Computed values

formula & case & functional & remark & participation of the named motion in the band [%] \\
\hline
Si(100)-(2×1):H with one H bonded to each Si of every dimer & band of the skeletal bend at N bonded to two C and Hf (mixed with the skeletal bend at Hf bonded to three N and Si; Hf-N stretch of N bonded to two C and Hf; the lower in wavenumber of 2 such; one mode per cell) at the reacting site after the step Si-H* + Hf(NEtMe)4 → Si-Hf(NEtMe)3* + HNEtMe, A_cell = 1.2 nm² & r2SCAN+rVV10 & the product may have lower forms & 37 \\
amorphous SiO2 with 4.1 OH per nm² & band of the torsion of OH bonded to Si (mixed with the motion of the slab's own bonds; skeletal bend at Si bonded to four O; the lower in wavenumber of 2 such; one mode per cell) at the reacting site after the step O-H* + Hf(NEtMe)4 → O-Hf(NEtMe)3* + HNEtMe, 1.5 nm² cell & r2SCAN+rVV10 & one small patch, and a learned potential made the glass; the product may have lower forms; less sure, as it couples to atoms that were held & 47 \\